First-principles data

Crystal  System  Theory  Remark  Result
a 6-atom Ag cluster on Ru(0001), with a quarter layer of O in hcp hollows (2×2)  lowest form found, unreacted with the surface  RPBE  the same calculation in r2SCAN+rVV10 missed its lab check; a larger cell may hold a lower, longer shape  cluster binding energy per atom vs. separated adatoms on the surface (positive = bound) 0.04 eV; single-atom removal energy, referenced to an isolated adatom on the surface 0.10 eV; energy per atom above the bulk-metal reference 0.29 eV; per-atom atomisation energy of the adsorbed cluster into gas-phase atoms, leaving the clean slab 1.73 eV; energy cost of dividing into two surface-bound clusters with 4 and 2 atoms 0.03 eV; energy cost of dividing into two surface-bound clusters with 3 and 3 atoms -0.13 eV
Cu2 cluster adsorbed on clean alpha-Al₂O₃(0001)  minimum-energy configuration found, non-reacted with the surface  r2SCAN+rVV10  this method missed its lab check; the flat form isn't level  cluster binding energy per atom vs. separated adatoms on the surface (positive = bound) 0.96 eV; single-atom removal energy, referenced to an isolated adatom on the surface 1.93 eV; energy per atom above the bulk-metal reference 1.77 eV; per-atom atomisation energy of the adsorbed cluster into gas-phase atoms, leaving the clean slab 2.37 eV